We ran DD-RSH-CAM with spin-orbit coupling on YAG (Al<sub>5</sub>Y<sub>3</sub>O<sub>12</sub>) and found that its offset of the lowest direct gap above the band gap calculated with DD-RSH-CAM is 0.00 eV.

We ran MPB, on r2SCAN with the gap of HSE06 on kesterite SnBeCu<sub>2</sub>Se<sub>4</sub> and found that its smallest distance between the centers of two waveguides for 1550 nm light is 1148 nm.

When orthorhombic Ti<sub>2</sub>PbO<sub>6</sub> (Pbcn) (temperature: 300) is calculated with r²SCAN, the r2SCAN Boltzmann-transport lattice thermal conductivity κ<sub>l</sub> along the best-conducting direction at 300 K is 4.54 W/(m K), the κ<sub>L</sub> (avg., isotopically pure, 300 K, r2SCAN-BTE) is 4.00 W/(m K), the fractional four-phonon contribution to the inverse lifetime of heat-carrying phonons at 300 K from Boltzmann transport theory at the r2SCAN level is 5.4 %, the mean free path above which phonons carry half of the heat at 300 K (Boltzmann transport, r²SCAN) is 37.4 nm, the κ<sub>lat</sub> along the a axis at 300 K from the phonon Boltzmann equation in r2SCAN is 4.26 W/(m K) and the b-axis lattice thermal conductivity at 300 K from the Boltzmann transport equation with r2SCAN is 3.09 W/(m K).

We ran r2SCAN with independent particles and G0W0's gap, where absorption reaches 1 per μm on chalcopyrite MgSiP<sub>2</sub> (gap: G0W0, wavelength: 589, thickness: 500) (remark: 0.87 eV above the gap) and found that its absorption onset (α = 1 μm⁻¹) is 3.16 eV.

We ran r2SCANh on monoclinic Li2SnO3 (C2/c) and found that its net magnetic moment μ is 0.00 μB per atom.

When Mg2HgCdS4 (I-42m) (temperature: 300) is calculated with Boltzmann equation in the hybrid HSE06, the average κ<sub>L</sub> at 300 K (HSE06, BTE) is 4.90 W/(m K), the lattice thermal conductivity along the least conductive direction at 300 K (BTE, HSE06) is 2.94 W/(m K), the κ<sub>L</sub>,max/κ<sub>L</sub>,min at 300 K (HSE06, BTE) is 2.00, the average fractional linewidth Γ/ω at T = 300 K from the HSE06 phonon BTE is 2.05 % and the κ<sub>C</sub>/(κ<sub>P</sub> + κ<sub>C</sub>) at 300 K (phonon BTE, HSE06) is 2.53 %.

When tetragonal BeCu<sub>2</sub>GeS<sub>4</sub> (I-42m) is calculated with AMSET without the carriers' screening of phonons (r2SCAN's bands fitted to HSE06's, with spin-orbit coupling), the AMSET-calculated hole mobility μ<sub>h</sub> at 600 K is 32 cm²/(V s), the peak thermoelectric power factor (PF) for holes calculated with AMSET at 600 K is 17.8 μW/(cm K²), the AMSET thermopower at 600 K for 10¹⁹ cm⁻³ hole doping is 427 μV K⁻¹, the peak p-type ZT at 600 K with an assumed lattice thermal conductivity is 0.72, the μ<sub>h</sub> (AMSET, 600 K, second-best axis) is 30 cm²/(V s) and the intrinsic hole–polar-phonon scattering rate at 600 K is 66.8 per ps.

When rhombohedral SrZrB<sub>2</sub>O<sub>6</sub> (01-12) (R-3) is calculated with r2SCAN+rVV10, the E<sub>surf</sub> is 0.87 J m⁻².

We ran r²SCAN on Fe8Ni (I4/mmm) and found that its bulk modulus B is 185 GPa.

We ran r²SCAN on hexagonal MoLu<sub>6</sub>Sb<sub>2</sub> (P-62m) and found that its bulk modulus B is 69 GPa.

We ran the Boltzmann equation for a metal (on r2SCAN's electron-phonon coupling, with PBEsol's spin-orbit correction) on orthorhombic Au<sub>3</sub>Ag<sub>4</sub> (Immm) and found that its conduction-electron mean free path at 300 K calculated with r2SCAN plus any correction for spin-orbit interaction is 31.7 nm, its intrinsic (phonon-limited) resistivity ρ<sub>e</sub>-ph at T = 300 K (r²SCAN plus SOC correction, if any) is 3.46 μΩ cm, its electrical resistivity of a square nanowire 8 nm wide at 300 K (r2SCAN, with any SOC correction) is 12.6 μΩ cm, its r2SCAN Drude scattering time τ of electrons at 300 K, including any SOC correction is 23.4 fs, its ratio of the largest to the smallest principal resistivity is 1.21 and its electron-phonon resistivity at 300 K along the direction of highest conductivity is 3.19 μΩ cm.

When LiCo3Ga4 (Pmmm) is calculated with r²SCAN, the G-modulus is 68 GPa and the E-modulus is 173 GPa.

When tetragonal GeSiS<sub>4</sub> (I-4) is calculated with r2SCAN+rVV10, the volume per atom is 22.5 Å³ per atom.

When orthorhombic ZrY<sub>2</sub>O<sub>5</sub> (Pnma) is calculated with r²SCAN, the G-modulus is 64 GPa and the E-modulus is 165 GPa.

We ran a model fitted to full electron-phonon transport (PBEsol, on bands fitted to HSE06's) on calcite-type InBO<sub>3</sub> (remark: not converged) and found that its maximum p-type power factor (direction-averaged, from a model fitted to full matrix elements) is 8.6 μW/(cm K²).

We ran r2SCAN+U on monoclinic W<sub>2</sub>Y<sub>5</sub>O<sub>12</sub> (C2/m) and found that its formation energy per atom is -3.38 eV atom⁻¹.